DFT results

According to r2SCAN+rVV10, MnP2S6 (C2) has an elastic constant C46 of -0.5 GPa. According to r2SCAN meta-GGA, Ca5Al2 (Ibam) has an elastic constant C11 of 50.0 GPa, an elastic constant C12 of 18.4 GPa, an elastic constant C13 of 20.1 GPa, an elastic constant C22 of 49.6 GPa, an elastic constant C23 of 15.6 GPa and an elastic constant C33 of 51.0 GPa. At the r2SCAN meta-GGA level, Au3GaBi2 (Imm2) shows an elastic constant C44 of 10.7 GPa, an elastic constant C55 of 34.2 GPa and an elastic constant C66 of 16.2 GPa. According to r2SCAN meta-GGA, BiInTeO6 (P-31c) has an elastic constant C11 of 259 GPa, an elastic constant C12 of 130 GPa, an elastic constant C13 of 95.6 GPa, an elastic constant C33 of 150 GPa, an elastic constant C44 of 72.3 GPa and an elastic constant C15 of 18.2 GPa. According to r2SCAN+rVV10, Ba2Se3 (C2/m) has an elastic constant C11 of 65.4 GPa, an elastic constant C12 of 16.4 GPa, an elastic constant C13 of 36.5 GPa, an elastic constant C22 of 85.9 GPa, an elastic constant C23 of 10.5 GPa and an elastic constant C33 of 72.5 GPa. At the r2SCAN+rVV10 level, K2Cu2Te5 (Cmcm) shows an elastic constant C11 of 61.2 GPa, an elastic constant C12 of 20.2 GPa, an elastic constant C13 of 19.1 GPa, an elastic constant C22 of 43.9 GPa, an elastic constant C23 of 12.1 GPa and an elastic constant C33 of 52.7 GPa. At the r2SCAN+rVV10 level, Ba8AgBi5 (I-4) shows an elastic constant C11 of 55.5 GPa, an elastic constant C12 of 10.9 GPa, an elastic constant C13 of 11.7 GPa, an elastic constant C33 of 54.0 GPa, an elastic constant C44 of 12.4 GPa and an elastic constant C66 of 12.9 GPa. At the r2SCAN+rVV10 level, C13H11NO4 (P-1) shows an elastic constant C44 of 8.3 GPa, an elastic constant C55 of 11.6 GPa, an elastic constant C66 of 10.0 GPa, an elastic constant C14 of -4.4 GPa, an elastic constant C15 of 2.6 GPa and an elastic constant C16 of -5.6 GPa. At the r2SCAN+rVV10 level, C11H10N2O (Cc) shows an elastic constant C46 of 0.5 GPa. According to r2SCAN meta-GGA, Fe3Ni (Cmmm) has an elastic constant C11 of 179 GPa, an elastic constant C12 of 168 GPa, an elastic constant C13 of 186 GPa, an elastic constant C22 of 286 GPa, an elastic constant C23 of 97.3 GPa and an elastic constant C33 of 297 GPa. According to r2SCAN meta-GGA, La6CoRh2Pt (R3) has an elastic constant C15 of -3.0 GPa. According to r2SCAN meta-GGA, LiTlO2 (I41/amd) has an elastic constant C11 of 136 GPa, an elastic constant C12 of 83.2 GPa, an elastic constant C13 of 68.5 GPa, an elastic constant C33 of 91.8 GPa, an elastic constant C44 of 54.8 GPa and an elastic constant C66 of 56.6 GPa. At the r2SCAN meta-GGA level, MnPt2Cu (P4/mmm) shows an elastic constant C11 of 279 GPa, an elastic constant C12 of 156 GPa, an elastic constant C13 of 161 GPa, an elastic constant C33 of 245 GPa, an elastic constant C44 of 102 GPa and an elastic constant C66 of 118 GPa. At the r2SCAN meta-GGA level, SrGeO3 (C2/c) shows an elastic constant C44 of 46.5 GPa, an elastic constant C55 of 34.0 GPa, an elastic constant C66 of 43.8 GPa, an elastic constant C15 of 8.4 GPa, an elastic constant C25 of -5.9 GPa and an elastic constant C35 of 30.1 GPa. According to r2SCAN meta-GGA, V5W3 (Cmmm) has an elastic constant C11 of 332 GPa, an elastic constant C12 of 205 GPa, an elastic constant C13 of 179 GPa, an elastic constant C22 of 331 GPa, an elastic constant C23 of 173 GPa and an elastic constant C33 of 369 GPa. According to r2SCAN meta-GGA, MgW2Rh9 (P4/mmm) has an elastic constant C11 of 406 GPa, an elastic constant C12 of 182 GPa, an elastic constant C13 of 183 GPa, an elastic constant C33 of 370 GPa, an elastic constant C44 of 165 GPa and an elastic constant C66 of 192 GPa. At the r2SCAN meta-GGA level, Sc3Ru3Ga2B (P-62m) shows an elastic constant C11 of 255 GPa, an elastic constant C12 of 116 GPa, an elastic constant C13 of 89.2 GPa, an elastic constant C33 of 266 GPa and an elastic constant C44 of 83.2 GPa. At the r2SCAN meta-GGA level, Ca2SeS (R-3m) shows an elastic constant C11 of 106 GPa, an elastic constant C12 of 28.3 GPa, an elastic constant C13 of 34.6 GPa, an elastic constant C33 of 100 GPa, an elastic constant C44 of 45.6 GPa and an elastic constant C14 of 8.8 GPa. At the r2SCAN meta-GGA level, PdRh2Te4 (C2/m) shows an elastic constant C46 of -0.2 GPa. At the r2SCAN meta-GGA level, Ca3Ag2Zn (P4/mmm) shows an elastic constant C11 of 59.4 GPa, an elastic constant C12 of 30.3 GPa, an elastic constant C13 of 28.6 GPa, an elastic constant C33 of 58.0 GPa, an elastic constant C44 of 15.5 GPa and an elastic constant C66 of 23.9 GPa. At the r2SCAN+rVV10 level, La5Si2As2 (Cmce) shows an elastic constant C11 of 118 GPa, an elastic constant C12 of 37.4 GPa, an elastic constant C13 of 41.7 GPa, an elastic constant C22 of 125 GPa, an elastic constant C23 of 38.5 GPa and an elastic constant C33 of 119 GPa. At the r2SCAN+rVV10 level, pentahydrite (MgSO4·5H2O) shows an elastic constant C11 of 70.6 GPa, an elastic constant C12 of 38.3 GPa, an elastic constant C13 of 25.5 GPa, an elastic constant C22 of 71.1 GPa, an elastic constant C23 of 24.9 GPa and an elastic constant C33 of 60.3 GPa. At the r2SCAN+U level, SnVO(PO4) (P-1) shows an elastic constant C11 of 152 GPa, an elastic constant C12 of 41.9 GPa, an elastic constant C13 of 52.4 GPa, an elastic constant C22 of 206 GPa, an elastic constant C23 of 31.4 GPa and an elastic constant C33 of 146 GPa. At the r2SCAN meta-GGA level, B2 RuGa (Pm-3m) shows an elastic constant C11 of 332 GPa, an elastic constant C12 of 175 GPa and an elastic constant C44 of 124 GPa.